First-principles data

orthorhombic Ca2MgCu4Si3 (C222, No. 21); r2SCAN-L; DOS within ~0.4 eV of EF 0.405 states/eV per atom
rhombohedral Zr2V3W (R-3m, No. 166); rev-vdW-DF2; DOS within ~0.4 eV of EF 1.407 states/eV per atom
orthorhombic Y6Co2Zn (Immm, No. 71), Mn_Co center (9-fold site), 1 in 8; HSE12s; DOS within ~0.4 eV of EF 0.814 states/eV per atom; near-EF spin polarization -0.72 %; M_tot per cell 13.4 Bohr magnetons; maximum local spin moment 4.435 Bohr magnetons
Sr2MgCu3As4 (C222); r2SCAN+rVV10; DOS within ~0.4 eV of EF 0.143 states/eV per atom